crystal; space group; system; method; remark; result
rhombohedral Al1 As6 Ga6 P1; R3m, no. 160; neutral Cu interstitial, 42-atom supercell; r2SCAN meta-GGA; doubtful; "M_tot per cell 0.228 Bohr magnetons; largest local spin magnetic moment μ_spin 0.028 Bohr magnetons"
wolframite-type indium vanadate; -; Ca dopant on an In site, sublattice concentration 1/4; PBEsol+U; -; "M_tot per cell 1 Bohr magnetons; largest local spin magnetic moment μ_spin 0.203 Bohr magnetons"
orthorhombic Al1 O6 Y3; Cmc21, no. 36; Cd dopant on an Al site, sublattice concentration 1/4; r2SCAN meta-GGA; -; "M_tot per cell 1 Bohr magnetons; largest local spin magnetic moment μ_spin 0.482 Bohr magnetons"
monoclinic Au1 Mn1 Se4; P2/m, no. 10; Cd dopant on a Mn site, x_Cd = 25%; HSE06 hybrid DFT; -; "M_tot per cell 10.92 Bohr magnetons; largest local spin magnetic moment μ_spin 3.804 Bohr magnetons"
rhombohedral Al3 B2 P5; R3m, no. 160; neutral vacant B site (site 2 of 2), 30-atom supercell; DFT (PBEsol); doubtful: the moment doesn't fit the electron count, so bands are partly filled on this k-mesh; "M_tot per cell 1.268 Bohr magnetons; largest local spin magnetic moment μ_spin 0.106 Bohr magnetons"
monoclinic F5 In1 Mg1; C2/c, no. 15; Pb dopant on an In site, sublattice concentration 1/4; DFT (PBEsol); -; "M_tot per cell 1 Bohr magnetons; largest local spin magnetic moment μ_spin 0.219 Bohr magnetons"
Al4PAsSb2; I-4; neutral Sb vacancy (site 2 of 2), 40-atom cell; r2SCAN meta-GGA; -; "M_tot per cell 1 Bohr magnetons; largest local spin magnetic moment μ_spin 0.068 Bohr magnetons"
orthorhombic Cs1 Se3 Y1 Zn1; Cmcm, no. 63; N dopant on a Se site (4-fold site), sublattice concentration 1/18; DFT (PBEsol); doubtful; "M_tot per cell 0.389 Bohr magnetons; largest local spin magnetic moment μ_spin 0.060 Bohr magnetons"
orthorhombic Fe3 O3 S2 Sr2; Pbam, no. 55; neutral vacant Sr site, 40-atom supercell; HSE03; -; "M_tot per cell 50 Bohr magnetons; largest local spin magnetic moment μ_spin 3.750 Bohr magnetons"
cadmium germanium phosphide chalcopyrite; -; Nb dopant on a Ge site, sublattice concentration 1/8; r2SCAN+D3(BJ)-ATM; -; "M_tot per cell 1 Bohr magnetons; largest local spin magnetic moment μ_spin 0.557 Bohr magnetons"
GaAl2As3; Pm; neutral Al-on-As antisite (site 6 of 6), 24-atom cell; PBEsol+D3; doubtful; "M_tot per cell 0.113 Bohr magnetons; largest local spin magnetic moment μ_spin 0.029 Bohr magnetons"
trigonal Ba1 Cu1 I1 O6; P312, no. 149; neutral Li interstitial, 54-atom supercell; PBEsol+U; -; "M_tot per cell 11 Bohr magnetons; largest local spin magnetic moment μ_spin 0.873 Bohr magnetons"
triclinic Ga2 Mn1 S2 Se2; P1, no. 1; neutral S interstitial, 35-atom supercell; DFT (PBEsol); -; "M_tot per cell 25 Bohr magnetons; largest local spin magnetic moment μ_spin 4.150 Bohr magnetons"
Ba4Ta2O9; P63/m; Cd substituting for Ta, 1 in 4; PBEsol+SOC; -; "M_tot per cell 2.996 Bohr magnetons; largest local spin magnetic moment μ_spin 0.501 Bohr magnetons; max. abs. orbital moment on a single atom 0.024 Bohr magnetons"
C40 chromium disilicide; P6222, no. 180; Au dopant on a Cr site, sublattice concentration 1/9; TASK; doubtful; "M_tot per cell 0.998 Bohr magnetons; largest local spin magnetic moment μ_spin 1.246 Bohr magnetons"
lithium niobate-type magnesium titanate; -; Fe dopant on a Mg site, sublattice concentration 1/8; r2SCAN meta-GGA; -; "M_tot per cell 4 Bohr magnetons; largest local spin magnetic moment μ_spin 3.613 Bohr magnetons"
half-Heusler HfIrSb; -; Nb dopant on a Hf site, sublattice concentration 1/16; DFT-LDA; doubtful: the moment doesn't fit the electron count, so bands are partly filled on this k-mesh; "M_tot per cell 0.760 Bohr magnetons; largest local spin magnetic moment μ_spin 0.357 Bohr magnetons"
α-TeO2; P41212; Cr substituting for Te, 1 in 8; r2SCAN meta-GGA; doubtful: the cell isn't fully relaxed; "M_tot per cell 2 Bohr magnetons; largest local spin magnetic moment μ_spin 1.581 Bohr magnetons"
orthorhombic Ge4 Ni1 Pt3 Ti4; Amm2, no. 38; neutral vacant Ge site (next to 1 Ni, 3 Pt and 6 Ti), 24-atom supercell; DFT (PBEsol); doubtful; "M_tot per cell 0.195 Bohr magnetons; largest local spin magnetic moment μ_spin 0.034 Bohr magnetons"
tetragonal K1 Te2 Tl1; I4/mcm, no. 140; As dopant on a Te site, sublattice concentration 1/16; PBEsol+D3(BJ); -; "M_tot per cell 0.999 Bohr magnetons; largest local spin magnetic moment μ_spin 0.638 Bohr magnetons"
orthorhombic InAsO4 (indium arsenate); Cmcm, no. 63; Pb dopant on an In site, sublattice concentration 1/8; PBEsol+D3(BJ); -; "M_tot per cell 0.914 Bohr magnetons; largest local spin magnetic moment μ_spin 0.232 Bohr magnetons"
rhombohedral O6 Sc1 Y3; R-3, no. 148; Ni dopant on a Sc site (site 1 of 2), sublattice concentration 1/4; vdW-DF-cx+U; -; "M_tot per cell 3.001 Bohr magnetons; largest local spin magnetic moment μ_spin 2.099 Bohr magnetons"
Ba2BiTaO6; R-3; Pb substituting for Bi, 1 in 4; TASK; doubtful; "M_tot per cell 0.408 Bohr magnetons; largest local spin magnetic moment μ_spin 0.114 Bohr magnetons"
wurtzite BeO; P63mc; Co substituting for Be, 1 in 36; mBEEF; -; "M_tot per cell 3.001 Bohr magnetons; largest local spin magnetic moment μ_spin 2.556 Bohr magnetons"